Formula & Space group & Case & Functional & Remark & Result \\
\hline
AlN & - & pair made of a carbon-on-nitrogen substitution and a calcium-on-aluminum substitution, most stable geometry for each charge state & r2SCAN & the pair may not be bound; not checked against measurements & algebraically smallest eigenvalue of P_ij, the elastic dipole tensor, in the -2 charge state with E_F at the valence-band edge (positive if the crystal expands) 1.8 eV; intermediate principal value of the force dipole tensor (elastic dipole, positive for dilation of the crystal) in the -2 charge state, E_F at the valence band top 34.4 eV; highest principal component of the elastic dipole tensor, P_max (charge state -2, Fermi level at the valence band maximum, positive for expansion of the host) 34.4 eV \\
GaN & - & pair made of a manganese-on-gallium substitution and interstitial beryllium, most stable geometry for each charge state & DD-r2SCAN & not checked against measurements & algebraically smallest eigenvalue of P_ij, the elastic dipole tensor, in the +1 charge state with E_F at the valence-band edge (positive if the crystal expands) 8.8 eV; intermediate principal value of the force dipole tensor (elastic dipole, positive for dilation of the crystal) in the +1 charge state, E_F at the valence band top 11.5 eV; highest principal component of the elastic dipole tensor, P_max (charge state +1, Fermi level at the valence band maximum, positive for expansion of the host) 14.6 eV \\
HfZrO4 & Pc & Al on Zr's site next to Ta on Hf's site, an ordered alloy, in its lowest form at each charge & DD-r2SCAN & the supercell may bias an open shell's anisotropy; not checked against measurements & algebraically smallest eigenvalue of P_ij, the elastic dipole tensor, in the -1 charge state with E_F at the valence-band edge (positive if the crystal expands) -13.9 eV; intermediate principal value of the force dipole tensor (elastic dipole, positive for dilation of the crystal) in the -1 charge state, E_F at the valence band top -7.2 eV; highest principal component of the elastic dipole tensor, P_max (charge state -1, Fermi level at the valence band maximum, positive for expansion of the host) -0.6 eV \\
Si & - & pair made of a substitutional gold atom and a substitutional carbon atom, most stable geometry for each charge state & HSE06 & - & algebraically smallest eigenvalue of P_ij, the elastic dipole tensor, in the +1 charge state with E_F at the valence-band edge (positive if the crystal expands) -20.3 eV; intermediate principal value of the force dipole tensor (elastic dipole, positive for dilation of the crystal) in the +1 charge state, E_F at the valence band top -20.3 eV; highest principal component of the elastic dipole tensor, P_max (charge state +1, Fermi level at the valence band maximum, positive for expansion of the host) 0.4 eV \\
cubic Y2O3 & - & interstitial potassium, at the global minimum of its migration energy profile & HSE06 & not checked against measurements & algebraically smallest eigenvalue of P_ij, the elastic dipole tensor, in the +1 charge state with E_F at the valence-band edge (positive if the crystal expands) 12.4 eV; intermediate principal value of the force dipole tensor (elastic dipole, positive for dilation of the crystal) in the +1 charge state, E_F at the valence band top 13.3 eV; highest principal component of the elastic dipole tensor, P_max (charge state +1, Fermi level at the valence band maximum, positive for expansion of the host) 13.3 eV \\
zircon-type HfSiO4 & - & pair made of a lanthanum-on-hafnium substitution and a titanium-on-hafnium substitution, most stable geometry for each charge state & DD-r2SCAN & not checked against measurements & algebraically smallest eigenvalue of P_ij, the elastic dipole tensor, in the -1 charge state with E_F at the valence-band edge (positive if the crystal expands) 16.6 eV; intermediate principal value of the force dipole tensor (elastic dipole, positive for dilation of the crystal) in the -1 charge state, E_F at the valence band top 16.8 eV; highest principal component of the elastic dipole tensor, P_max (charge state -1, Fermi level at the valence band maximum, positive for expansion of the host) 20.9 eV \\
α-Al2O3 & - & pair made of a magnesium-on-aluminum substitution and an yttrium-on-aluminum substitution, most stable geometry for each charge state & HSE06 & the supercell may bias an open shell's anisotropy; not checked against measurements & algebraically smallest eigenvalue of P_ij, the elastic dipole tensor, in the +1 charge state with E_F at the valence-band edge (positive if the crystal expands) 26.7 eV; intermediate principal value of the force dipole tensor (elastic dipole, positive for dilation of the crystal) in the +1 charge state, E_F at the valence band top 29.9 eV; highest principal component of the elastic dipole tensor, P_max (charge state +1, Fermi level at the valence band maximum, positive for expansion of the host) 35.8 eV \\
ZnO & - & osmium-on-zinc substitution, most stable geometry for each charge state & r2SCAN & not checked against measurements & algebraically smallest eigenvalue of P_ij, the elastic dipole tensor, in the +3 charge state with E_F at the valence-band edge (positive if the crystal expands) 12.9 eV; intermediate principal value of the force dipole tensor (elastic dipole, positive for dilation of the crystal) in the +3 charge state, E_F at the valence band top 19.0 eV; highest principal component of the elastic dipole tensor, P_max (charge state +3, Fermi level at the valence band maximum, positive for expansion of the host) 19.5 eV \\
InP & - & pair made of a phosphorus-on-indium antisite defect and a tin-on-indium substitution, most stable geometry for each charge state & HSE06 & - & algebraically smallest eigenvalue of P_ij, the elastic dipole tensor, in the +1 charge state with E_F at the valence-band edge (positive if the crystal expands) -7.8 eV; intermediate principal value of the force dipole tensor (elastic dipole, positive for dilation of the crystal) in the +1 charge state, E_F at the valence band top -7.6 eV; highest principal component of the elastic dipole tensor, P_max (charge state +1, Fermi level at the valence band maximum, positive for expansion of the host) 2.3 eV \\
AlAs & - & pair made of a zinc-on-aluminum substitution and an aluminum vacancy defect, at the global minimum of its migration energy profile & PBEsol & the pair may not be bound; a rival form or path lies close; not checked against measurements & algebraically smallest eigenvalue of P_ij, the elastic dipole tensor, in the -4 charge state with E_F at the valence-band edge (positive if the crystal expands) -6.1 eV; intermediate principal value of the force dipole tensor (elastic dipole, positive for dilation of the crystal) in the -4 charge state, E_F at the valence band top -5.9 eV; highest principal component of the elastic dipole tensor, P_max (charge state -4, Fermi level at the valence band maximum, positive for expansion of the host) -5.6 eV \\
quartz (SiO2) & P3_221, no. 154 & pair made of a gallium-on-silicon substitution and interstitial hydrogen, most stable geometry for each charge state & HSEsol & the pair may not be bound; not checked against measurements & algebraically smallest eigenvalue of P_ij, the elastic dipole tensor, in the -2 charge state with E_F at the valence-band edge (positive if the crystal expands) 1.1 eV; intermediate principal value of the force dipole tensor (elastic dipole, positive for dilation of the crystal) in the -2 charge state, E_F at the valence band top 3.9 eV; highest principal component of the elastic dipole tensor, P_max (charge state -2, Fermi level at the valence band maximum, positive for expansion of the host) 7.0 eV \\
ferroelectric orthorhombic HfO2 & - & pair made of a scandium-on-hafnium substitution and a scandium-on-hafnium substitution, most stable geometry for each charge state & HSE06 & the pair may not be bound; not checked against measurements & algebraically smallest eigenvalue of P_ij, the elastic dipole tensor, in the -2 charge state with E_F at the valence-band edge (positive if the crystal expands) -1.2 eV; intermediate principal value of the force dipole tensor (elastic dipole, positive for dilation of the crystal) in the -2 charge state, E_F at the valence band top 5.1 eV; highest principal component of the elastic dipole tensor, P_max (charge state -2, Fermi level at the valence band maximum, positive for expansion of the host) 6.0 eV \\
cubic BN & F-43m, no. 216 & pair made of a sulfur-on-nitrogen substitution and a silicon-on-boron substitution, most stable geometry for each charge state & HSE06 & the pair may not be bound; not checked against measurements & algebraically smallest eigenvalue of P_ij, the elastic dipole tensor, in the +1 charge state with E_F at the valence-band edge (positive if the crystal expands) 36.4 eV; intermediate principal value of the force dipole tensor (elastic dipole, positive for dilation of the crystal) in the +1 charge state, E_F at the valence band top 45.4 eV; highest principal component of the elastic dipole tensor, P_max (charge state +1, Fermi level at the valence band maximum, positive for expansion of the host) 45.4 eV \\
MgO & - & pair made of a gallium-on-magnesium substitution and a titanium-on-magnesium substitution, most stable geometry for each charge state & r2SCAN & the pair may not be bound; the supercell may bias an open shell's anisotropy; not checked against measurements & algebraically smallest eigenvalue of P_ij, the elastic dipole tensor, in the +2 charge state with E_F at the valence-band edge (positive if the crystal expands) 2.0 eV; intermediate principal value of the force dipole tensor (elastic dipole, positive for dilation of the crystal) in the +2 charge state, E_F at the valence band top 4.0 eV; highest principal component of the elastic dipole tensor, P_max (charge state +2, Fermi level at the valence band maximum, positive for expansion of the host) 4.8 eV \\
4H-SiC & - & pair made of an arsenic-on-silicon substitution and a sulfur-on-carbon substitution, most stable geometry for each charge state & DD-r2SCAN & the pair may not be bound; not checked against measurements & algebraically smallest eigenvalue of P_ij, the elastic dipole tensor, in the +3 charge state with E_F at the valence-band edge (positive if the crystal expands) 8.1 eV; intermediate principal value of the force dipole tensor (elastic dipole, positive for dilation of the crystal) in the +3 charge state, E_F at the valence band top 21.7 eV; highest principal component of the elastic dipole tensor, P_max (charge state +3, Fermi level at the valence band maximum, positive for expansion of the host) 22.0 eV \\
hexagonal La2O3 & P-3m1, no. 164 & pair made of a hafnium-on-lanthanum substitution and a hafnium-on-lanthanum substitution, most stable geometry for each charge state & HSE06 & not checked against measurements & lowest principal elastic dipole moment at charge 0 (positive sign: defect expands the lattice) -13.6 eV; intermediate eigenvalue of the elastic dipole tensor in charge state 0 (positive for lattice expansion) -2.9 eV; largest eigenvalue of the defect force-dipole tensor at charge 0 (positive when the defect expands the lattice) 1.5 eV \\